{"compound": "Ba1 F8 Mo2", "space_group": "Immm, No. 71", "method": "r2SCAN+U", "mean Bader effective charge Q_B of Ba [e]": 1.76, "mean Bader effective charge Q_B of Mo [e]": 2.18, "mean Bader effective charge Q_B of F [e]": -0.76}
{"compound": "Fe4 Ge2 Ni1", "space_group": "R-3m, No. 166", "method": "r2SCAN meta-GGA", "mean Bader effective charge Q_B of Fe [e]": 0.16, "mean Bader effective charge Q_B of Ni [e]": -0.18, "mean Bader effective charge Q_B of Ge [e]": -0.23}
{"compound": "Li1 O6 Os1 Y2", "space_group": "P21/c, No. 14", "method": "r2SCAN meta-GGA", "mean Bader effective charge Q_B of Li [e]": 0.90, "mean Bader effective charge Q_B of Y [e]": 2.25, "mean Bader effective charge Q_B of Os [e]": 2.25, "mean Bader effective charge Q_B of O [e]": -1.28}
{"compound": "Cs1 S5 Sn1 Ta1", "space_group": "P-1, No. 2", "method": "r2SCAN+rVV10", "mean Bader effective charge Q_B of Cs [e]": 0.84, "mean Bader effective charge Q_B of Sn [e]": 1.58, "mean Bader effective charge Q_B of Ta [e]": 2.21, "mean Bader effective charge Q_B of S [e]": -0.93}
{"compound": "Ga1 Mn1 Se4 Tl2", "space_group": "I-4, No. 82", "method": "r2SCAN+rVV10", "mean Bader effective charge Q_B of Tl [e]": 0.58, "mean Bader effective charge Q_B of Mn [e]": 1.11, "mean Bader effective charge Q_B of Ga [e]": 1.05, "mean Bader effective charge Q_B of Se [e]": -0.83}
{"compound": "Sr2Mg", "space_group": "P4/mmm", "method": "r2SCAN meta-GGA", "mean Bader effective charge Q_B of Sr [e]": 0.73, "mean Bader effective charge Q_B of Mg [e]": -1.46}
{"compound": "Rb1 Sb1", "space_group": "P212121, No. 19", "method": "r2SCAN+rVV10", "mean Bader effective charge Q_B of Rb [e]": 0.74, "mean Bader effective charge Q_B of Sb [e]": -0.74}
{"compound": "Cu2 Pd1 Ti1 Zn1", "space_group": "P21/m, No. 11", "method": "r2SCAN meta-GGA", "mean Bader effective charge Q_B of Ti [e]": 1.42, "mean Bader effective charge Q_B of Pd [e]": -0.76, "mean Bader effective charge Q_B of Cu [e]": -0.33, "mean Bader effective charge Q_B of Zn [e]": 0.00}
{"compound": "BaH2SiP4O14", "space_group": "P-1", "method": "r2SCAN meta-GGA", "mean Bader effective charge Q_B of Ba [e]": 1.74, "mean Bader effective charge Q_B of H [e]": 0.68, "mean Bader effective charge Q_B of Si [e]": 3.39, "mean Bader effective charge Q_B of P [e]": 3.90, "mean Bader effective charge Q_B of O [e]": -1.58}
{"compound": "Ni3Ir", "space_group": "I4/mmm", "method": "r2SCAN meta-GGA", "mean Bader effective charge Q_B of Ni [e]": 0.18, "mean Bader effective charge Q_B of Ir [e]": -0.53}
{"compound": "Hf2IrGa2", "space_group": "P4/mnc", "method": "r2SCAN meta-GGA", "mean Bader effective charge Q_B of Hf [e]": 1.54, "mean Bader effective charge Q_B of Ir [e]": -1.59, "mean Bader effective charge Q_B of Ga [e]": -0.75}
{"compound": "Rb2AgBiCl6", "space_group": "I4/m", "method": "r2SCAN+rVV10", "mean Bader effective charge Q_B of Rb [e]": 0.89, "mean Bader effective charge Q_B of Ag [e]": 0.65, "mean Bader effective charge Q_B of Bi [e]": 1.72, "mean Bader effective charge Q_B of Cl [e]": -0.69}